MoWSi2C4 (P3m1) by AM05 -> ΔH_f 0.22 eV per atom
rhombohedral ordered Hg₀.₂₅Zn₀.₇₅S₀.₅Te₀.₅ (R3m) by PET-OMat-S (machine-learned potential) -> ΔH_f -0.45 eV per atom
orthorhombic ordered Ba₁.₅Sr₀.₅CoPdN (Fmmm) by SG4 -> D(E) averaged from about 0.4 eV below to about 0.4 eV above E_F 0.492 states/eV per atom
trigonal ZrSn₂S₂Se₄ (P3m1), ε_[0001] = -2.4%, uniaxial by r2SCAN+D3(BJ) -> volume per atom 24.5 Å^3/atom
orthorhombic Ag₂ScF₅ (Immm), pressurized to 1.5 GPa by r2SCAN -> minimum optical phonon frequency ω_min at the Γ point (imaginary modes negative) 73.73 cm^-1, average electronic part of the relative permittivity 2.861, orientationally averaged refractive index in the long-wavelength limit 1.691
orthorhombic PbSn₃Te₄ (Cmmm) by LDA -> ΔH_f -0.27 eV per atom
tetragonal CsPb₂F₅ (I4/mmm), ε_[100] = -1.6%, uniaxial by r2SCAN+rVV10+SOC -> total energy per atom referenced to zero strain 1.131 meV atom⁻¹, tension-positive uniaxial stress -1.212 GPa
orthorhombic ordered SiZr₀.₅Ti₀.₅O₄ (Cmm2) by r2SCAN -> volume per atom 9.6 Å^3/atom
rhombohedral Mg₄Cu₂In (R3̄m) by LDA -> calculated band gap 0.00 eV
orthorhombic SrPbHf₂O₆ (Imm2) by HSE06 -> calculated minimum vertical band gap 4.833 eV
orthorhombic TaNbNi (Ima2) by PBEsol+DMFT -> calculated band gap 0.00 eV
Lu2Mn3NiGa4 (C222) by MACE-MPA-0 (machine-learned potential) (remark: not the ground state; without LO-TO splitting) -> top zone-centre optical mode 241 cm^-1
monoclinic Li₅YO₄ (C2/m) by PBEsol -> minimum optical phonon frequency ω_min at the Γ point (imaginary modes negative) -100.6 cm^-1, average electronic part of the relative permittivity 3.549, orientationally averaged refractive index in the long-wavelength limit 1.884
monoclinic Cu₂HgSiSeTe₃ (Cm) by PBEsol (remark: without LO-TO splitting) -> top zone-centre optical mode 365 cm^-1
orthorhombic NbMoB₂ (Pmc2₁) by SG4 -> ΔH_f -0.73 eV per atom
monoclinic Ga₂AlP₂As (Cm), +1.6% [100] uniaxial strain, lateral dimensions fixed by r2SCAN -> minimum optical phonon frequency ω_min at the Γ point (imaginary modes negative) 70.85 cm^-1, average electronic part of the relative permittivity 9.263, orientationally averaged refractive index in the long-wavelength limit 3.043
IrPtCu6 (P4/mmm) by r2SCAN -> phonon resistivity ρ_ph perpendicular to c at T = 300 K 8.484 μΩ-cm, c-axis electron-phonon resistivity at 300 K 7.810 μΩ-cm, e-ph coupling constant 0.232, electronic MFP λ_e (T = 300 K) 12.08 nm
orthorhombic BaRhSi₃ (Fmm2) by BEEF-vdW -> D(E) averaged from about 0.4 eV below to about 0.4 eV above E_F 0.433 states/eV per atom
tetragonal MgPbSeS (I4₁md) by PET-MAD-S 1.6 (machine-learned potential) -> minimum optical phonon frequency ω_min at the Γ point (imaginary modes negative) -111.4 cm^-1
orthorhombic Sc₃AlO (Cmmm) by TM -> ΔH_f -1.46 eV per atom
zinc-blende AlP (F-43m), +1.5% biaxial strain in the (111) plane by PBEsol (remark: without LO-TO splitting) -> top zone-centre optical mode 427 cm^-1; vs observed: unstrained AlP (zincblende, F-43m): zone-centre TO phonon 54.5 meV
tetragonal Co₅Al₄Sn (P4/mmm) by r2SCAN (remark: without LO-TO splitting) -> top zone-centre optical mode 426 cm^-1
trigonal ordered In₀.₅Ga₀.₅As₀.₅Sb₀.₅ (P3m1) by r2SCAN (remark: doubtful: two programs disagree under PBEsol) -> mean phonon thermal conductivity κ_ph at a temperature of 300 K 9.803 W/mK, κ_lat ⊥ c at 300 K 10.26 W/mK, c-axis lattice thermal conductivity at 300 K 8.898 W/mK, orientation-averaged phonon thermal conductivity at 300 K for isotopically pure material 9.868 W/mK
rhombohedral RbSnAs (R3m) by HSE12 -> electron effective mass m* 0.10 m0